* CuAl2-type Ta2Ni (space group I4/mcm), Mg incorporated on the Ta sublattice (Mg_Ta), 1 out of 16: PET-MAD-S 1.6 (machine-learned potential) ΔE_sub 1.12 eV
* BaPtIn5 (space group P4/mmm), neutral Pt on the In site (Pt_In) (3-fold site), pure-element reservoirs, 28-atom supercell: HSE06 (remark: doubtful: it includes the strain energy of another functional's geometry) formation energy 0.41 eV
* Cu2AgInTiSe4 (space group P-42m): GGA-PBEsol directional harmonic mean hole mass ⟨1/m_h*⟩⁻¹ 1.282 m0, highest Γ-point phonon frequency of the simulation cell 338.5 1/cm
* LaPd3RhHg (space group R3m): MACE-MPA-0 (machine-learned potential) v_t (polycrystal) 1.721 km/s, Debye temperature derived from elastic moduli 216.1 K
* La6Co2N (space group C2/m), (010) surface, 5.7 Å film: HSE06 electronic DOS in a window of about ±0.2 eV centered on the Fermi energy 0.752 states/eV per atom
* Mn2Fe3Ni3 (space group P4mm), neutral Ni vacancy (V_Ni) (next to 4 Fe, 4 Mn and 4 Ni), pure-element reservoirs, 32-atom supercell: r²SCAN formation energy 2.17 eV
* Co6Pd3PtNi6 (space group Fmm2): r²SCAN average distance between Pd and its 12 nearest neighbours 2.566 Å
* Y4SeS2 (space group R-3m), (10-11) surface, 10.0 Å film: GGA-PBEsol electron work function 3.46 eV
* Cr5Fe3 (space group Cmmm), (010) face, thickness t = 9.9 Å: r2SCAN+rVV10 (remark: doubtful) electron work function 4.98 eV
* LaH2Cl (space group R-3m): PET-OMat-S+D3(BJ) (machine-learned potential) modulus of rigidity (Hill average) 23.62 GPa, Young's modulus (Voigt–Reuss–Hill average) 58.18 GPa, elastic tensor component C11 119.2 GPa, elastic tensor component C12 28.29 GPa, elastic tensor component C13 10.53 GPa, elastic tensor component C33 39.43 GPa
* Ti5Ru6Al (space group Immm), (001) face, thickness t = 19.3 Å: HSE12s electron work function 4.52 eV
* Ba4Bi2S (space group C2/m), (001) face, thickness t = 8.4 Å: r2SCAN+SOC (remark: doubtful: it includes the strain energy of another functional's geometry) surface formation energy 0.40 J/m^2
* Ag7Cu (space group P4/mmm): vdW-DF3-opt2 (remark: doubtful: it includes the strain energy of another functional's geometry) formation energy from the elements 0.03 eV/atom
* VMo (space group Pm-3m), (110) face, thickness t = 10.7 Å: HISS+SOC electron work function 4.73 eV
* NbMo5PtAg (space group Pmm2), neutral Mo-on-Ag antisite, 32-atom cell, from the pure elements: GGA-PBEsol formation energy -1.29 eV
* TaNb5W2 (space group I4/mmm), (100) surface, 11.4 Å film: HSE06 computed bandgap 0.00 eV
* Sr2PdNiAs4 (space group Amm2), (010) face, thickness t = 11.1 Å: GGA-PBEsol electron work function 3.65 eV
* RhPdBi4 (space group P4/mmm), (101) face, thickness t = 3.9 Å: PET-MAD-S 1.6 (machine-learned potential) surface formation energy 0.46 J/m^2
* KRhSe2 (space group R-3m), Ca incorporated on the K sublattice (Ca_K), 1 out of 7: GGA-PBEsol computed widest DOS gap near the Fermi level E_F 0.592 eV, computed occupied-unoccupied gap 0.000 eV
* MAX-phase Mo2GaC, Bi incorporated on the Mo sublattice (Bi_Mo), 1 out of 16: AM05 electronic DOS in a window of about ±0.4 eV centered on the Fermi energy 0.608 states/eV per atom
* Cd3HgS3Se (space group Cm): LDA (remark: doubtful: it includes the strain energy of another functional's geometry) formation energy from the elements -0.56 eV/atom
* LaCrCl2F4 (space group I4/mmm): HSE06 formation energy from the elements -3.09 eV/atom
* YCu3P2 (space group P-3m1), (11-20) surface, 5.9 Å film: GGA-PBEsol surface formation energy 1.29 J/m^2
* Cs2AgCuBr6 (space group I4/mmm), (100) surface, 3.7 Å film: HSE06 computed smallest direct gap 1.225 eV
* AsSeCl (space group P3m1): rev-vdW-DF2 elastic tensor component C13 13.71 GPa, elastic tensor component C33 33.51 GPa, elastic tensor component C44 11.91 GPa, Poisson's ratio (Hill) 0.250
* RhPtNiAl3 (space group P4mm), Pb incorporated on the Al sublattice (Pb_Al) (next to 5 Al, 4 Ni and 4 Pt), 1 out of 12: LDA electronic DOS in a window of about ±0.4 eV centered on the Fermi energy 0.382 states/eV per atom
* Y2FeC2 (space group C2/m), (001) face, thickness t = 11.3 Å: GGA-PBEsol electron work function 2.47 eV
* MnBiO4 (space group Cmmm): GGA-PBEsol V/N 12.0 Å3/atom
* Hf3Zr2N5 (space group Cm), neutral N vacancy (V_N) (site 3 of 5), pure-element reservoirs, 30-atom supercell: HSE06 (remark: doubtful: it includes the strain energy of another functional's geometry) formation energy 3.28 eV
* Al6NP3As2 (space group Pm): PET-MAD-S 1.6 (machine-learned potential) modulus of rigidity (Hill average) 47.31 GPa, Young's modulus (Voigt–Reuss–Hill average) 119.7 GPa, highest Γ-point phonon frequency of the simulation cell 627.6 1/cm, Poisson's ratio (Hill) 0.265, theoretical Vickers hardness (H_v, empirical model) 7.144 GPa, polycrystalline longitudinal sound velocity 7.011 km/s
* Mg3Y3CuZn2 (space group P-62m), (10-10) face, thickness t = 6.4 Å: HSE06 electronic DOS in a window of about ±0.2 eV centered on the Fermi energy 0.806 states/eV per atom
* NiGeP3 (space group Cc), (010) surface, 10.6 Å film: r²SCAN electronic DOS in a window of about ±0.2 eV centered on the Fermi energy 0.221 states/eV per atom